{"formula": "AlH3Cl(ads) → AlH3(ads) + Cl(ads) on the Ru(0001) surface", "xc": "harmonic transition-state theory on optB88-vdW//rev-vdW-DF2", "remark": "the same calculation in rev-vdW-DF2 missed its lab check on barriers; DFT didn't follow the whole path", "log10 of the forward rate constant in s⁻¹ (200 °C)": 4.5, "log10 of the forward rate constant in s⁻¹ (300 °C)": 6.0, "log10 of the forward rate constant in s⁻¹ (400 °C)": 6.9, "log10 of the backward rate constant in s⁻¹ (300 °C, per site at unit coverages)": 9.3}
{"formula": "reaction CH3C(CH)O* + O* → CH3C(C)O* + OH* on the Mo(321) surface", "xc": "harmonic transition-state theory on RPBE//rev-vdW-DF2", "log10 of the forward rate constant in s⁻¹ (200 °C, per site at unit coverages)": -1.6, "log10 of the forward rate constant in s⁻¹ (300 °C, per site at unit coverages)": 0.9, "log10 of the forward rate constant in s⁻¹ (400 °C, per site at unit coverages)": 2.7, "log10 of the backward rate constant in s⁻¹ (300 °C, per site at unit coverages)": 0.5}